Computed values

We ran DFT (LDA) on a neutral missing Sc atom in AlScY2N4 in R-3m, no. 166 (32-atom host supercell) and found that its average outward displacement of the defect's nearest neighbors is 0.146 Å and its maximum host-atom displacement is 0.146 Å.
We ran DFT-PBEsol on a neutral Te antisite on the Ni site in NiAs-type NiTe in P6_3/mmc, no. 194 (32-atom simulation cell, +0.5% equibiaxial strain parallel to (0001)) and found that its average outward displacement of the defect's nearest neighbors is 0.206 Å and its maximum host-atom displacement is 0.254 Å.
When a neutral missing Ba atom in BaS3 in P-42_1m, no. 113 (32-atom host supercell) is calculated with DFT-PBEsol, the average outward displacement of the defect's nearest neighbors is 0.023 Å and the maximum host-atom displacement is 0.172 Å.
We ran DFT-PBE on a neutral missing Y atom (site 1 of 2) in InSc3Y2N6 in Pm, no. 6 (36-atom host supercell) and found that its average outward displacement of the defect's nearest neighbors is 0.168 Å and its maximum host-atom displacement is 0.363 Å.
When a neutral missing Al atom (5-fold site) in Al4Ba in Immm, no. 71 (25-atom simulation cell, -3% equibiaxial strain parallel to (100)) is calculated with DFT-PBE, the average outward displacement of the defect's nearest neighbors is -0.240 Å and the maximum host-atom displacement is 0.330 Å.
We ran DFT-PBEsol on a neutral Si vacancy in SnSi3C4 in P-43m (32-atom cell) and found that its average outward displacement of the defect's nearest neighbors is 0.201 Å and its maximum host-atom displacement is 0.261 Å.
We ran DFT (r2SCAN) on a neutral missing Te atom (site 2 of 2) in ScTe in P6_3/mmc, no. 194 (32-atom host supercell) and found that its average outward displacement of the defect's nearest neighbors is -0.255 Å and its maximum host-atom displacement is 0.258 Å.
When a neutral As vacancy (site 7 of 8) in GaAl3As4 in Pm (32-atom cell) is calculated with DFT-PBE, the average outward displacement of the defect's nearest neighbors is -0.158 Å and the maximum host-atom displacement is 0.462 Å.
We ran DFT-PBEsol on a neutral missing Sn atom in SiSn in F-43m, no. 216 (32-atom host supercell) and found that its average outward displacement of the defect's nearest neighbors is -0.711 Å and its maximum host-atom displacement is 0.711 Å.
We ran DFT (r2SCAN) on a neutral F vacancy in RbAgF3 in Pm-3m (35-atom cell) and found that its average outward displacement of the defect's nearest neighbors is -0.179 Å and its maximum host-atom displacement is 0.294 Å.
We ran DFT-PBEsol on a neutral Sr vacancy (6-fold site) in Sr2SbCl in P3m1 (36-atom cell) and found that its average outward displacement of the defect's nearest neighbors is 0.421 Å and its maximum host-atom displacement is 0.873 Å.
When a neutral missing Cu atom in CuCaO2 in P4/mmm, no. 123 (32-atom host supercell) is calculated with DFT (r2SCAN), the average outward displacement of the defect's nearest neighbors is 0.117 Å and the maximum host-atom displacement is 0.117 Å.
We ran DFT-PBE on a neutral missing Y atom in orthorhombic NiYO3 (40-atom host supercell) and found that its average outward displacement of the defect's nearest neighbors is 0.130 Å and its maximum host-atom displacement is 0.213 Å.
When a neutral In antisite on the Ga site (site 4 of 4) in Ga2InN3 in P3m1, no. 156 (36-atom host supercell) is calculated with DFT-PBEsol, the average outward displacement of the defect's nearest neighbors is 0.160 Å and the maximum host-atom displacement is 0.171 Å.
We ran DFT-PBE on a neutral missing In atom in chalcopyrite InLiTe2 (32-atom host supercell) and found that its average outward displacement of the defect's nearest neighbors is -0.129 Å and its maximum host-atom displacement is 0.145 Å.
When a neutral missing Al atom in AlNb6SiC4 in P-6m2, no. 187 (48-atom host supercell) is calculated with DFT-PBE, the average outward displacement of the defect's nearest neighbors is -0.009 Å and the maximum host-atom displacement is 0.072 Å.
When a neutral Se antisite on the S site (site 2 of 2) in Zn6S2Se3Te in P3m1, no. 156 (36-atom host supercell) is calculated with DFT (r2SCAN), the average outward displacement of the defect's nearest neighbors is 0.085 Å and the maximum host-atom displacement is 0.102 Å.
When a neutral Fe antisite on the Li site (next to 1 As, 4 Fe and 4 P) in Fe2Li2PAs in Cmm2, no. 35 (24-atom simulation cell, +1% equibiaxial strain parallel to (110)) is calculated with DFT-PBEsol, the average outward displacement of the defect's nearest neighbors is -0.018 Å and the maximum host-atom displacement is 0.070 Å.
When a neutral Ga antisite on the Al site in GaAl2In3N6 in P31m, no. 157 (36-atom host supercell) is calculated with DFT-PBEsol, the average outward displacement of the defect's nearest neighbors is 0.049 Å and the maximum host-atom displacement is 0.049 Å.
We ran DFT-PBEsol on a neutral Sc vacancy (site 2 of 2) in Sc2GaAlO6 in R3 (40-atom cell) and found that its average outward displacement of the defect's nearest neighbors is 0.176 Å and its maximum host-atom displacement is 0.211 Å.
We ran DFT-PBE on a neutral Sc vacancy in Sc2MnSe4 in Fd-3m (28-atom cell) and found that its average outward displacement of the defect's nearest neighbors is 0.073 Å and its maximum host-atom displacement is 0.115 Å.
When a neutral missing K atom in Hg2K in Imma, no. 74 (24-atom host supercell) is calculated with DFT (r2SCAN), the average outward displacement of the defect's nearest neighbors is -0.044 Å and the maximum host-atom displacement is 0.128 Å.
We ran DFT-PBEsol on a neutral missing Y atom (10-fold site) in Pt2Y2SiTe in R3m, no. 160 (24-atom host supercell) and found that its average outward displacement of the defect's nearest neighbors is -0.270 Å and its maximum host-atom displacement is 0.982 Å.
When a neutral Zr antisite on the Ti site in Ti2ZrBa3O9 in Amm2, no. 38 (30-atom host supercell) is calculated with DFT (r2SCAN) (remark: doubtful: the result may have an error that comes from the set-up or the analysis), the average outward displacement of the defect's nearest neighbors is 0.115 Å.